HSE06 predicts that a vacant Al site (VAl) in zinc-blende AlAs (F-43m) (spin-polarized, total moment 2 μB at charge state +1 and 3 μB at charge state 0, not the lowest-energy structure but a metastable one at charge state +1) (remark: the same atoms are lower as another defect; may be a broken-symmetry spin state; the spin is unsure; such values missed their lab check) has a relaxation energy (charge +1, from the geometry of charge 0) of 0.18 eV, a Huang Rhys factor (charge +1, from the geometry of charge 0) of 15, an effective phonon energy (charge +1, along the +1/0 configuration coordinate) of 10 meV, a relaxation energy (charge 0, from the geometry of charge +1) of 0.23 eV, a Huang Rhys factor (charge 0, from the geometry of charge +1) of 19 and an effective phonon energy (charge 0, along the +1/0 configuration coordinate) of 11 meV.
r2SCAN ΔSCF on HSE06 geometries gives a Si atom (bonded to 3 C at 1.89 to 1.95 Å and 1 Si at 2.51 Å; 1.5 Å from the defect's centre; 1.1 Å into the 4H-SiC from the interface) at an O vacancy (charge 0; 0.3 Å into the amorphous SiO2 from the interface) in a stack of SiO2 on (1-100)-oriented SiC (4H polytype) (remark: atoms' shifts narrowly missed their lab check; one small model of the interface; the frozen core made Si's shifts 12% too large in test molecules) a core-level Si 2p binding-energy shift (relative to the mean line inside the 4H-SiC without the defect) of 0.01 eV.
r2SCAN+rVV10 gives W_2 on clean monoclinic WO3(001) (no chemical reaction with the support) (remark: this method missed its lab check; an atom lies within the surface; may include a change of the surface itself; rests on an intact structure that is metastable against reacting with the surface) an energy of the heaped or upright form less the flat-lying form of -0.02 eV.
HSE06 gives a Be-on-Hf substitution (BeHf) in monoclinic HfO2 (P21/c) (charge -1, spin 1/2, about C1 symmetry, nucleus: O with 3 Hf at 2.11 to 2.24 Å and 1 O at 2.19 Å, with the most spin) (remark: this charge is never the stable one) an isotropic ¹⁷O hyperfine coupling a of -38.6 MHz, an axial ¹⁷O hyperfine coupling b (A∥ = a + 2b) of -104 MHz, a quadrupole coupling eQVzz/h of ¹⁷O of -10.8 MHz, a field-gradient asymmetry η of 0.09, a net spin on the atom (in its Voronoi cell) of 0.662 electrons and a net s spin on the atom (in its PAW sphere) of 0.010 electrons.
r2SCAN ΔSCF predicts that the La–N complex (LaZr–NO) in ordered Hf0.5Zr0.5O2 (Pc) (polar orthorhombic phase, Hf and Zr in alternate (001) planes, charge +2, on the O site with 2 Hf at 2.04 to 2.13 Å and 1 Zr at 2.17 Å, atom: Hf with 6 O at 2.08 to 2.22 Å and 1 N at 2.28 Å, 2.2 Å from the defect) (remark: such values missed their lab check, which had only other elements; the frozen core may make Hf's shifts 10 to 20% too large) has a core-level Hf 4f binding-energy shift (relative to the perfect crystal) of 0.21 eV, an initial-state part of the Hf 4f shift (relative to the perfect crystal) of 0.25 eV and a final-state (screening) part of the Hf 4f shift (relative to the perfect crystal) of -0.04 eV.
transition-state theory on r2SCAN+rVV10 predicts that the reaction Ga-O + NH3 → Ga-NH2 + H-O of one molecule with one Ga-O bond in vitreous InGaZnO4 (attack at Ga with 4 O nearest neighbors, breaking a typical 1.84 Å bond to O, which has 2 Ga and 1 Zn neighbors and bond angles of 118° and 122° with that bond) (remark: not checked against measurements; a learned potential made the glass; other bonds change too; includes the molecule's move from another atom, where it may react more easily; rough, as the saddle's unstable mode wasn't resolved; the attacked bond doesn't fully break; no tunnelling or back reaction) has a log10 of the prefactor in s⁻¹ (including the zero-point term, 25 °C) of 14.6, a log10 of the prefactor in s⁻¹ (including the zero-point term, 400 °C) of 13.9 and a log10 of the prefactor in s⁻¹ (including the zero-point term, 900 °C) of 13.7.
PBEsol ΔSCF on HSE06 geometries gives a Hf atom (bonded to 5 O at 1.96 to 2.17 Å; 1.9 Å from the defect's centre; 1.7 Å into the monoclinic HfO2 from the interface) at an O vacancy (charge +1; spin moment 1 μB; 0.8 Å into the monoclinic HfO2 from the interface) in a stack of monoclinic HfO2(001)/amorphous SiO2 stack (remark: atoms' shifts narrowly missed their lab check; one small model of the interface; the frozen core made Hf's shifts 21% too large in test molecules) an initial-state part of the Hf 4f shift (relative to the same atom without the defect) of 0.98 eV and a final-state (screening) part of the Hf 4f shift (relative to the same atom without the defect) of -0.37 eV.
BEEF-vdW on rev-vdW-DF2 geometries predicts that an ordered monolayer of the silanetriol C8H20O3Si (O-H* + R-Si(OH)3 → O-Si(OH)2R* + H2O, R = octyl) on hydroxylated wurtzite ZnO(0001), with 5.6 bridging OH per nm² (surface density 3.7 molecules per nm², 2 in each cell) (remark: this kind of calculation missed its lab check; the polar slab has an unscreened field; such changes were mostly too negative; the silanes aren't cross-linked; protons moved, so the layer isn't quite the equation's product; includes a rearrangement of the surface) has a change in work function on coating (the step in the vacuum level, with no band bending) of 2.22 eV.
r2SCAN-D4//ωB97X-D3(BJ) predicts that the gas-phase ligand exchange Ni(acac)2 + SiH(CH3)3 → NiH(acac) + Si(CH3)3(OC(CH3)(CHC(CH3)(O))) (acac: acetylacetonate) (remark: not checked against measurements; a ground state's spin is unsure) has a reaction enthalpy at 298 K of 126.3 kJ/mol.
ωB97X-D3(BJ) gives the post-reaction complex of the ligand exchange WH2F4 + BH3 → WH3F3 + BH2F in the gas phase (spin-zero state) a W-F distance (bond that the reaction breaks) of 2.15 Å, a W-F Mayer bond order (bond that the reaction breaks) of 0.32, a B-H distance (bond that the reaction breaks) of 4.01 Å, a B-H Mayer bond order (bond that the reaction breaks) of 0.00, a W-H distance (bond that the reaction forms) of 1.68 Å and a W-H Mayer bond order (bond that the reaction forms) of 0.93.
HSE06 + transition-state theory with a kT/h prefactor predicts that a Si dangling bond (backed by two Si and one Ge, a centre of the Pb family) near the interface of SiO2 on pseudomorphic Si0.5Ge0.5(001) with the in-plane lattice constant of Si (0.9 Å into the Si0.5Ge0.5 from interface 1, total charge 0, reaction: Si• + H2O → Si-OH + H) (remark: one path at one site in one model; the bonds that change differ from those named; the released atom ends up bonded, not free; may include a change elsewhere in the stack; not checked against measurements) has a log10 of the zero-point-corrected reverse rate per second (at 125 °C) of -0.5 and a log10 of the zero-point-corrected reverse rate per second (at 400 °C) of 5.2.
transition-state theory on r2SCAN+rVV10 predicts that the reaction O-H* + O-ZrCl3* → (O)2ZrCl2* + HCl (later ligand exchange; following O-H* + ZrCl4 → O-ZrCl3* + HCl; the grafted Zr is bonded to one O and two OH of the surface) on hydroxylated hexagonal La2O3(0001), with 10.0 OH per nm² (1.20 nm² cell) (remark: this method missed its lab check on barriers; a lower path may exist; may be largely strain; other bonds change too; the products lie above the transition state) has a log10 of the rate constant of crossing the barrier in s⁻¹ (100 °C) of -10.6, a log10 of the rate constant of crossing the barrier in s⁻¹ (200 °C) of -5.5, a log10 of the rate constant of crossing the barrier in s⁻¹ (300 °C) of -2.2 and a log10 of the rate constant of crossing the barrier in s⁻¹ (400 °C) of 0.2.
r2SCAN+rVV10 predicts that one Ne atom in vitreous Ga2O3 (static structure, most stable location in one simulation box, center-to-nearest-atom distance in undisturbed glass: 2.72 Å, shortest contact: Ne···O 2.78 Å) (remark: a learned potential made the glass) has a harmonic wavenumber of the guest with the glass held still (highest mode) of 140 cm-1, a harmonic wavenumber of the guest with the glass held still (2nd highest mode) of 120 cm-1 and a harmonic wavenumber of the guest with the glass held still (3rd highest mode) of 70 cm-1.
PBEsol + Landauer transport gives the S-decorated Σ9 (114)[1-10] symmetric tilt grain boundary in fcc Ir (interstitial, 0.8 solute atoms/nm²) (remark: the same calculation in r2SCAN missed its lab check on pure metals' clean boundaries; a lower structure may exist; may not be converged) a specific resistance added to the clean boundary's of 0.029 fΩ m², a specific resistance of 0.572 fΩ m², a mean electron reflection probability of 54.1 % and a Landauer conductance per area of 0.9462 ×10¹⁵ S/m².
r2SCAN predicts that diffusion of the S_Si-Va_Si complex in 4H-SiC (P63mc) (path: the lowest for long-range travel within one plane, charge +1) (remark: a rival form or path lies close; the supercell may bias an open shell's anisotropy; not checked against measurements) has a lowest principal value of the saddle's elastic dipole less the ground state's orientation average (positive if it expands the crystal) of -2.1 eV, a middle principal value of the saddle's elastic dipole less the ground state's orientation average (positive if it expands the crystal) of 5.8 eV and a highest principal value of the saddle's elastic dipole less the ground state's orientation average (positive if it expands the crystal) of 29.3 eV.
r2SCAN+rVV10 gives the reaction GeH3C4H9(g) → GeH2C4H9* + H* (dissociative adsorption) at the two atoms of one dimer (bare Ge and bare Ge) on clean Ge(001)-2×1 (2.56 nm² cell) (remark: not checked against measurements) an adsorption energy before reaction (negative if bound) of -0.75 eV and a reaction energy (from the separated reactants to the product) of -1.97 eV.
transition-state theory on RPBE with r2SCAN+rVV10's prefactor predicts that one adsorbed gold atom at a step with a triangular microfacet (B type) on the (0001) surface of magnesium (remark: the same calculation in r2SCAN+rVV10 missed its lab check on barriers; the adatom is metastable, as it's lower once it enters or rearranges the surface) has a rate per path of descending the step by a hop (25 °C) of 3.8e+08 s⁻¹, a rate per path of descending the step by a hop (100 °C) of 2e+09 s⁻¹, a rate per path of descending the step by a hop (250 °C) of 1.4e+10 s⁻¹ and a rate per path of descending the step by a hop (400 °C) of 4e+10 s⁻¹.
LAK on r2SCAN geometries gives an H atom (neighbours Ga at 1.57 Å (which has 3 O), Zn at 1.77 Å (4 O); nearest O at 2.52 and 2.57 Å) at an O vacancy holding one H (charge -1; as H on metal; the missing O was bonded to 1 In, 1 Ga and 2 Zn; nearest metals Ga at 1.8 Å, Zn at 2.1 Å, In at 2.4 Å, Zn at 2.7 Å and Ga at 3.2 Å) in amorphous oxide with a metal composition of In:Ga:Zn = 3:2:1 (remark: such values missed their lab check, which had only other elements; a learned potential made the glass; it may ionize in a larger cell; metals trap two of the electrons, and in HSE06 such forms are almost never as stable as charge +1) a quadrupole coupling C_Q of ²H of 0.106 MHz and a field-gradient asymmetry η of 0.03.
r2SCAN+rVV10 predicts that a bilayer of boron phosphide on WSSe (Se-W-S from the bottom) in AbA Bc stacking (stacking sequence read from the bottom up, capital letters denote anions, lattice-matched by strain) (remark: not checked against measurements) has an interlayer spacing between the facing atomic planes of 3.378 Å, an electrostatic potential step (vacuum above minus below) of -582.3 mV, an interlayer shear mode of rigid layers of 27.2 cm-1, an interlayer breathing mode of rigid layers of 54.4 cm-1 and an electron transfer from the lower layer to the upper of -6.25 ×10¹² cm⁻².
HSE06 predicts that O_i point defect near the interface of a-HfO2 on a-In2O3 (1.7 Å into the amorphous HfO2 from interface 2, bonded to 2 In + 1 O at charge +2, bonded to 2 Hf + 1 In at charge -2) (remark: one site in one model; a metastable level; not converged with the cell's size; its depth differs with its charge; this method missed its lab check; includes rebonding) has a mass-weighted displacement ΔQ between the charge states (+2/+1) of 20.6 amu^½ Å.
ωB97M-V/SMD//B3LYP-D4 with no outer waters gives the aqueous conversion of [Mn(C3H4N2)2(H2O)4]²⁺ (octahedral, sextet, ligand bound by 2 ring N, protonated at ring N ×2) to [Mn(C3H4N2)2(H2O)3]²⁺ (trigonal bipyramidal, sextet, ligand bound by 2 ring N, protonated at ring N ×2) (balanced by liquid water; ligand, in any protonation state: imidazole) (remark: not checked against measurements) a standard Gibbs energy change at 25 °C of 7.7 kJ/mol.
PBEsol ΔSCF on r2SCAN+rVV10 geometries predicts that an O atom (bonded to C and Ti) of intact adsorbed Ti(OMe)4 on bare α-Al2O3 (0001) substrate (adsorbed at a surface density of 0.73 × 10¹⁴ per cm²) (remark: its lab check passed, but had no case like this) has a core-level O 1s binding energy (from the vacuum level of the adsorbate-free surface, calibrated to one measured line) of 536.56 eV and a core-level O 1s binding-energy shift (relative to the substrate's own line) of 1.10 eV.
r2SCAN on r2SCAN+rVV10 geometries predicts that an F atom (bonded to Si of the surface; one of 2 alike) of reacted XeF2 (split into Xe (on Si) and 2 × F (on Si)) on bare β-Si3N4(0001) (coverage 0.67 per nm²) (remark: the surface is metastable, as it has a lower form; other products may be lower) has a Bader charge of F (ground state) of -0.84 e, a Bader charge of F (with the core hole, counting its charge) of -0.02 e and an adsorbate's gain of Bader electrons with the core hole (which overstates the charge transfer) of 0.16.
r2SCAN predicts that a Mn-on-Ti substitution (MnTi) in intermetallic RuTi (Pm-3m) (remark: not checked against measurements; may not be converged with the cell's size) has a solution energy (against bulk Mn and bulk Ti) of 1.22 eV.